DFT results

Task: estimate the r²SCAN result for B11 ZrAg (at the r2SCAN equilibrium geometry).
Answer: ballistic-limit conductance per cross-sectional area, current crossing the (001) plane 0.470 ×10¹⁵ S/m², ballistic-limit conductance per cross-sectional area, current crossing the (100) plane 0.603 ×10¹⁵ S/m², ballistic-limit conductance per cross-sectional area, current crossing the (110) plane 0.575 ×10¹⁵ S/m², ballistic-limit conductance per cross-sectional area, current crossing the (101) plane 0.584 ×10¹⁵ S/m² and ballistic-limit conductance per cross-sectional area, current crossing the (111) plane 0.576 ×10¹⁵ S/m²

Q: What does HSE give for YPd2O4 in I41/a (at the r2SCAN equilibrium geometry)?
A: The ballistic-limit conductance per cross-sectional area, current crossing the (001) plane is 0.0198 ×10¹⁵ S/m², the ballistic-limit conductance per cross-sectional area, current crossing the (100) plane is 0.283 ×10¹⁵ S/m², the ballistic-limit conductance per cross-sectional area, current crossing the (110) plane is 0.372 ×10¹⁵ S/m², the ballistic-limit conductance per cross-sectional area, current crossing the (101) plane is 0.246 ×10¹⁵ S/m² and the ballistic-limit conductance per cross-sectional area, current crossing the (111) plane is 0.345 ×10¹⁵ S/m².

Q: What does r²SCAN give for Heusler LiAg2In (remark: not checked against measurements)?
A: The ballistic-limit conductance per cross-sectional area, current crossing the (001) plane is 0.800 ×10¹⁵ S/m², the ballistic-limit conductance per cross-sectional area, current crossing the (110) plane is 0.771 ×10¹⁵ S/m², the ballistic-limit conductance per cross-sectional area, current crossing the (111) plane is 0.796 ×10¹⁵ S/m² and the ⟨G/A⟩ in the ballistic limit, averaged over all plane normals is 0.787 ×10¹⁵ S/m².

Task: estimate the r2SCAN + spin-orbit coupling result for Ca2AgSi3 in Fmmm (r2SCAN-optimized geometry with lattice parameters a < b < c).
Answer: ballistic-limit conductance per cross-sectional area, current crossing the (001) plane 0.104 ×10¹⁵ S/m², ballistic-limit conductance per cross-sectional area, current crossing the (100) plane 0.146 ×10¹⁵ S/m², ballistic-limit conductance per cross-sectional area, current crossing the (010) plane 0.0868 ×10¹⁵ S/m², ballistic-limit conductance per cross-sectional area, current crossing the (110) plane 0.117 ×10¹⁵ S/m², ballistic-limit conductance per cross-sectional area, current crossing the (101) plane 0.133 ×10¹⁵ S/m² and ballistic-limit conductance per cross-sectional area, current crossing the (011) plane 0.0945 ×10¹⁵ S/m²

Q: What does r²SCAN give for HfOsSi in Ima2 (r2SCAN structure, axes c < a < b)?
A: The ballistic-limit conductance per cross-sectional area, current crossing the (001) plane is 0.154 ×10¹⁵ S/m², the ballistic-limit conductance per cross-sectional area, current crossing the (100) plane is 0.326 ×10¹⁵ S/m², the ballistic-limit conductance per cross-sectional area, current crossing the (010) plane is 0.116 ×10¹⁵ S/m², the ballistic-limit conductance per cross-sectional area, current crossing the (110) plane is 0.297 ×10¹⁵ S/m², the ballistic-limit conductance per cross-sectional area, current crossing the (101) plane is 0.258 ×10¹⁵ S/m² and the ballistic-limit conductance per cross-sectional area, current crossing the (011) plane is 0.154 ×10¹⁵ S/m².

Task: estimate the LAK result for MgAg2In in Fm-3m (remark: not checked against measurements; the lattice has imaginary phonons at 295 K in one or more functionals).
Answer: ballistic-limit conductance per cross-sectional area, current crossing the (001) plane 0.605 ×10¹⁵ S/m², ballistic-limit conductance per cross-sectional area, current crossing the (110) plane 0.602 ×10¹⁵ S/m², ballistic-limit conductance per cross-sectional area, current crossing the (111) plane 0.629 ×10¹⁵ S/m² and ⟨G/A⟩ in the ballistic limit, averaged over all plane normals 0.612 ×10¹⁵ S/m²

Q: What does HSE give for LuCd3 in Cmcm (r2SCAN structure, axes c < a < b)?
A: The ballistic-limit conductance per cross-sectional area, current crossing the (111) plane is 0.529 ×10¹⁵ S/m².

Q: What does r2SCAN + spin-orbit coupling give for zirconium diarsenide (ZrAs2) in Pnma (at the r2SCAN equilibrium geometry, lattice constants ordered b < a < c)?
A: The ballistic-limit conductance per cross-sectional area, current crossing the (111) plane is 0.106 ×10¹⁵ S/m².

Q: What does GGA-PBEsol give for Ni2Ga3 in P-3m1 (remark: not checked against measurements)?
A: The ballistic-limit conductance per cross-sectional area, current crossing the (0001) plane is 0.479 ×10¹⁵ S/m², the ballistic-limit conductance per cross-sectional area, current crossing the (10-10) plane is 0.626 ×10¹⁵ S/m², the ballistic-limit conductance per cross-sectional area, current crossing the (11-20) plane is 0.614 ×10¹⁵ S/m², the ballistic-limit conductance per cross-sectional area, current crossing the (10-11) plane is 0.597 ×10¹⁵ S/m² and the ⟨G/A⟩ in the ballistic limit, averaged over all plane normals is 0.583 ×10¹⁵ S/m².

Q: What does r²SCAN give for MnP-type nickel monosilicide in Pnma (remark: not checked against measurements)?
A: The ballistic-limit conductance per cross-sectional area, current crossing the (111) plane is 0.612 ×10¹⁵ S/m² and the ⟨G/A⟩ in the ballistic limit, averaged over all plane normals is 0.598 ×10¹⁵ S/m².

Task: estimate the GGA-PBEsol result for Ni3S2 in R32 (r2SCAN structure).
Answer: ballistic-limit conductance per cross-sectional area, current crossing the (0001) plane 0.376 ×10¹⁵ S/m², ballistic-limit conductance per cross-sectional area, current crossing the (10-10) plane 0.378 ×10¹⁵ S/m², ballistic-limit conductance per cross-sectional area, current crossing the (11-20) plane 0.380 ×10¹⁵ S/m² and ballistic-limit conductance per cross-sectional area, current crossing the (10-11) plane 0.392 ×10¹⁵ S/m²

Q: What does LAK give for ZrPtGa in P-62m (at the r2SCAN equilibrium geometry)?
A: The ballistic-limit conductance per cross-sectional area, current crossing the (0001) plane is 0.528 ×10¹⁵ S/m², the ballistic-limit conductance per cross-sectional area, current crossing the (10-10) plane is 0.0602 ×10¹⁵ S/m², the ballistic-limit conductance per cross-sectional area, current crossing the (11-20) plane is 0.0596 ×10¹⁵ S/m² and the ballistic-limit conductance per cross-sectional area, current crossing the (10-11) plane is 0.456 ×10¹⁵ S/m².

Task: estimate the GGA-PBEsol result for Ga in Cmcm (r2SCAN structure, axes a < c < b) (remark: the lattice has imaginary phonons at 295 K in one or more functionals).
Answer: ballistic-limit conductance per cross-sectional area, current crossing the (111) plane 1.13 ×10¹⁵ S/m²

Q: What does HSE give for Al5W in P6322 (remark: not checked against measurements)?
A: The ballistic-limit conductance per cross-sectional area, current crossing the (0001) plane is 0.273 ×10¹⁵ S/m², the ballistic-limit conductance per cross-sectional area, current crossing the (10-10) plane is 0.311 ×10¹⁵ S/m², the ballistic-limit conductance per cross-sectional area, current crossing the (11-20) plane is 0.317 ×10¹⁵ S/m², the ballistic-limit conductance per cross-sectional area, current crossing the (10-11) plane is 0.298 ×10¹⁵ S/m² and the ⟨G/A⟩ in the ballistic limit, averaged over all plane normals is 0.296 ×10¹⁵ S/m².

Task: estimate the GGA-PBEsol result for TaPtTe5 in Cmcm (r2SCAN-optimized geometry with lattice parameters a < b < c) (remark: without dispersion, so weakly bound layers or chains may lie too far apart).
Answer: ballistic-limit conductance per cross-sectional area, current crossing the (001) plane 0.210 ×10¹⁵ S/m², ballistic-limit conductance per cross-sectional area, current crossing the (100) plane 0.250 ×10¹⁵ S/m², ballistic-limit conductance per cross-sectional area, current crossing the (010) plane 0.0427 ×10¹⁵ S/m², ballistic-limit conductance per cross-sectional area, current crossing the (110) plane 0.242 ×10¹⁵ S/m², ballistic-limit conductance per cross-sectional area, current crossing the (101) plane 0.250 ×10¹⁵ S/m² and ballistic-limit conductance per cross-sectional area, current crossing the (011) plane 0.144 ×10¹⁵ S/m²

Q: What does LAK give for Sc5Re2C7 in Cmmm (r²SCAN meta-GGA geometry, axes labelled b, a, c from longest to shortest)?
A: The ballistic-limit conductance per cross-sectional area, current crossing the (001) plane is 0.271 ×10¹⁵ S/m², the ballistic-limit conductance per cross-sectional area, current crossing the (100) plane is 0.370 ×10¹⁵ S/m², the ballistic-limit conductance per cross-sectional area, current crossing the (010) plane is 0.0874 ×10¹⁵ S/m², the ballistic-limit conductance per cross-sectional area, current crossing the (110) plane is 0.327 ×10¹⁵ S/m², the ballistic-limit conductance per cross-sectional area, current crossing the (101) plane is 0.302 ×10¹⁵ S/m² and the ballistic-limit conductance per cross-sectional area, current crossing the (011) plane is 0.267 ×10¹⁵ S/m².